Relaxed structures from a DFT study of these cases:
- Mo(CO)6 adsorbed on α-cristobalite SiO2(101) with 4.9 NH2 per nm²
- the reaction Mo(CO)6 → Mo(CO)5* + CO on α-cristobalite SiO2(101) with 4.9 NH2 per nm²
- the reaction Mo(CO)6 → MoC6O6(NH2)* (in which the surface's Si-N bond parts, with what it took from the surface in brackets) on α-cristobalite SiO2(101) with 4.9 NH2 per nm²

They can include metastable forms and reference structures, such as a clean host or a free molecule. Learned potentials proposed many of the starting structures, and made any amorphous part.

A slab (C5H24MoN8O61Si32), relaxed in r2SCAN+rVV10 with the first 40 atoms held:
131
Lattice="12.8567 0 0 -2.0524 12.6918 0 0 0 30" pbc="T T F"
H 7.08 2.814 6
H 3.353 5.987 6
H -0.375 9.16 6
H 8.755 12.333 6
H 1.73 0.184 6.474
H 10.859 3.357 6.474
H 7.132 6.53 6.474
H 3.405 9.703 6.474
O 5.86 1.102 7.332
O 2.133 4.275 7.332
O 11.262 7.448 7.332
O 7.535 10.621 7.332
Si 6.589 2.542 7.355
Si 2.862 5.715 7.355
Si -0.866 8.888 7.355
Si 8.264 12.061 7.355
Si 2.254 0.294 7.843
O 9.266 0.518 7.774
Si 11.383 3.467 7.843
O 5.539 3.691 7.774
Si 7.656 6.64 7.843
O 1.812 6.864 7.774
Si 3.929 9.813 7.843
O 10.942 10.037 7.774
O 0 2.816 7.898
O 9.129 5.989 7.898
O 5.402 9.162 7.898
O 1.675 12.335 7.898
Si 5.232 0.017 8.345
O 2.383 1.84 8.29
Si 1.505 3.19 8.345
O 11.512 5.013 8.29
Si 10.634 6.363 8.345
O 7.785 8.186 8.29
Si 6.907 9.536 8.345
O 4.058 11.358 8.29
O 7.806 2.577 8.414
O 4.078 5.75 8.414
O 0.351 8.923 8.414
O 9.48 12.096 8.414
Si 10.775 11.239 8.847
Si 9.106 1.719 8.852
O 10.41 2.674 8.865
Si 5.377 4.894 8.852
O 6.681 5.846 8.865
Si 1.649 8.066 8.852
O 2.953 9.021 8.865
O -0.773 12.189 8.867
O 5.282 0.624 9.837
O 1.537 3.82 9.828
O 10.669 6.996 9.826
O 6.93 10.176 9.825
O 10.534 10.681 10.343
O 8.923 1.148 10.352
O 5.175 4.333 10.354
O 1.446 7.502 10.351
Si 4.655 0.389 11.297
O 0.167 2.175 11.348
Si 0.919 3.606 11.298
O 9.278 5.354 11.329
Si 10.061 6.768 11.3
O 5.559 8.518 11.324
Si 6.333 9.939 11.301
O 1.794 11.683 11.333
O 3.641 1.615 11.598
O -0.099 4.804 11.634
O 9.044 7.977 11.633
O 5.312 11.139 11.664
Si -1.743 10.83 11.841
Si 9.469 1.334 11.865
Si 5.745 4.506 11.86
Si 2.015 7.664 11.858
O -0.271 10.175 11.909
O 10.944 0.691 12.028
O 7.21 3.854 11.988
O 3.485 7.022 11.973
O 9.578 2.888 12.29
O 5.84 6.052 12.316
O 2.134 9.226 12.289
O -1.597 12.38 12.3
O 5.818 0.412 12.42
Si 12.473 1.077 12.405
O 2.129 3.643 12.381
Si 8.731 4.267 12.4
O 11.253 6.788 12.392
Si 4.999 7.438 12.397
O 7.53 9.961 12.386
Si 1.232 10.564 12.363
Si 3.434 2.76 12.721
O 4.737 3.697 12.849
Si -0.293 5.926 12.804
Si 8.832 9.088 12.802
Si 5.108 12.272 12.813
O 8.456 0.551 12.855
O 1.007 6.892 12.859
O 10.138 10.054 12.871
N 5.204 8.118 13.945
N -0.094 1.716 13.966
N 8.948 4.92 13.956
H 5.036 9.115 14.048
N 1.316 11.172 13.972
H -0.273 2.71 14.106
H 8.786 5.916 14.076
H 2.092 1.729 14.24
N 3.096 1.952 14.234
H 3.598 1.068 14.285
N -0.503 5.164 14.31
N 8.584 8.347 14.31
N 4.874 11.568 14.346
H 0.498 11.688 14.274
H 11.391 5.017 14.596
H 7.617 8.232 14.594
H 8.556 4.413 14.737
H 4.799 7.622 14.727
H 1.524 10.478 14.677
H 3.944 11.621 14.735
H 12.409 1.207 14.765
H 0.07 5.45 15.089
O 3.135 5.988 15.143
H 9.182 8.568 15.089
H 5.572 11.707 15.061
C 3.259 4.9 15.493
O 6.627 3.218 15.628
C 5.5 3.134 15.83
Mo 3.506 3.037 16.269
C 1.518 2.993 16.729
O 0.407 3.002 17.021
C 3.782 1.203 17.134
O 3.95 0.188 17.641
C 3.865 3.888 18.012
O 4.076 4.39 19.028

A slab (C5H24MoN8O61Si32), relaxed in r2SCAN+rVV10 with the first 40 atoms held:
131
Lattice="12.8567 0 0 -2.0524 12.6918 0 0 0 30" pbc="T T F"
H 7.08 2.814 6
H 3.353 5.987 6
H -0.375 9.16 6
H 8.755 12.333 6
H 1.73 0.184 6.474
H 10.859 3.357 6.474
H 7.132 6.53 6.474
H 3.405 9.703 6.474
O 5.86 1.102 7.332
O 2.133 4.275 7.332
O 11.262 7.448 7.332
O 7.535 10.621 7.332
Si 6.589 2.542 7.355
Si 2.862 5.715 7.355
Si -0.866 8.888 7.355
Si 8.264 12.061 7.355
Si 2.254 0.294 7.843
O 9.266 0.518 7.774
Si 11.383 3.467 7.843
O 5.539 3.691 7.774
Si 7.656 6.64 7.843
O 1.812 6.864 7.774
Si 3.929 9.813 7.843
O 10.942 10.037 7.774
O 0 2.816 7.898
O 9.129 5.989 7.898
O 5.402 9.162 7.898
O 1.675 12.335 7.898
Si 5.232 0.017 8.345
O 2.383 1.84 8.29
Si 1.505 3.19 8.345
O 11.512 5.013 8.29
Si 10.634 6.363 8.345
O 7.785 8.186 8.29
Si 6.907 9.536 8.345
O 4.058 11.358 8.29
O 7.806 2.577 8.414
O 4.078 5.75 8.414
O 0.351 8.923 8.414
O 9.48 12.096 8.414
Si 9.105 1.721 8.848
Si 1.646 8.064 8.849
O 10.409 2.674 8.864
Si 5.376 4.893 8.853
O 6.68 5.846 8.865
O 2.953 9.016 8.866
Si 10.78 11.239 8.854
O -0.773 12.193 8.865
O 5.314 0.64 9.828
O 1.53 3.828 9.824
O 10.665 6.991 9.829
O 6.907 10.162 9.837
O 8.907 1.149 10.341
O 1.412 7.485 10.336
O 5.166 4.332 10.354
O 10.597 10.681 10.361
Si 4.667 0.385 11.275
O 0.124 2.2 11.332
Si 0.906 3.615 11.29
O 9.245 5.377 11.342
Si 10.053 6.777 11.303
O 5.558 8.483 11.34
Si 6.322 9.908 11.318
O 1.877 11.64 11.276
O 3.617 1.583 11.551
O -0.1 4.822 11.633
O 9.054 8.002 11.63
O 5.295 11.091 11.728
Si 1.996 7.655 11.834
Si 9.447 1.351 11.853
Si 5.718 4.473 11.87
O 3.462 6.991 11.917
Si -1.728 10.872 11.879
O 10.914 0.698 12.017
O 7.193 3.842 11.992
O -0.252 10.244 12.059
O 2.137 9.215 12.24
O 9.572 2.905 12.271
O -1.625 12.428 12.305
O 5.812 0.437 12.421
Si 12.434 1.112 12.402
O 2.121 3.628 12.365
Si 8.71 4.272 12.401
O 5.807 6.014 12.355
O 11.242 6.793 12.397
Si 4.962 7.396 12.39
O 7.518 9.951 12.402
Si 1.293 10.593 12.372
Si 3.4 2.702 12.7
O 8.42 0.579 12.831
O 4.711 3.635 12.837
Si -0.3 5.935 12.806
Si 8.84 9.102 12.807
Si 5.09 12.28 12.811
O 1.003 6.898 12.864
O 10.13 10.084 12.879
N 1.457 11.315 13.921
N -0.167 1.779 13.956
N 8.926 4.912 13.963
N 5.092 8.07 13.955
H 3.273 0.852 14.081
H -0.376 2.767 14.087
H 8.749 5.903 14.097
H 4.631 8.967 14.071
H 1.986 1.829 14.238
N 3.012 1.841 14.166
N -0.526 5.178 14.313
N 8.593 8.357 14.314
H 2.41 11.301 14.281
N 4.793 11.581 14.348
H 11.367 5.064 14.606
H 7.632 8.267 14.622
H 0.841 10.963 14.643
H 8.557 4.382 14.741
H 4.803 7.465 14.713
H 5.533 10.981 14.693
H 12.366 1.26 14.761
H 0.071 5.425 15.087
H 9.22 8.534 15.082
H 4.56 12.235 15.086
O 6.86 2.599 15.218
C 5.756 2.573 15.54
O 3.61 5.657 15.477
C 3.674 4.531 15.703
Mo 3.835 2.57 16.223
C 4.049 0.624 16.811
C 1.92 2.632 16.941
O 2.155 12.235 17.165
O 0.855 2.7 17.363
C 4.503 3.15 17.987
O 4.895 3.495 19.015
